Simulation summary

Calculations on Li4HfRuO6 in C2 with r²SCAN yield a magnitude of the Ru spin magnetic moment with spin-orbit coupling of 1.14 μB. Calculations on Ta14WFe in Cmmm with r²SCAN yield a magnitude of the Fe spin magnetic moment with spin-orbit coupling of 2.00 μB. Calculations on VNi6Pt2 in No. 12 with r²SCAN yield a magnitude of the V spin magnetic moment with spin-orbit coupling of 0.42 μB, a magnitude of the Ni spin magnetic moment with spin-orbit coupling of 0.65 μB and a net spin moment μS from a spin-orbit calculation of 3.34 μB per formula unit. With r²SCAN, we obtain for Ti2InSn in No. 123 a magnitude of the Ti spin magnetic moment with spin-orbit coupling of 0.89 μB. Calculations on Cs2Y2USe6 in No. 12 with r²SCAN+rVV10 yield a magnitude of the U spin magnetic moment with spin-orbit coupling of 1.86 μB. Calculations on Cs2Cu3HfF12 in No. 166 with r²SCAN+U yield a magnitude of the Cu spin magnetic moment with spin-orbit coupling of 0.80 μB. Calculations on KCrSn2Cl8 in No. 2 with r²SCAN+U+rVV10 yield a magnitude of the Cr spin magnetic moment with spin-orbit coupling of 2.72 μB and a net spin moment μS from a spin-orbit calculation of 3.00 μB per formula unit. With r²SCAN+U, we obtain for AcCuPuO6 in C2 a magnitude of the Cu spin magnetic moment with spin-orbit coupling of 0.68 μB and a magnitude of the Pu spin magnetic moment with spin-orbit coupling of 1.06 μB.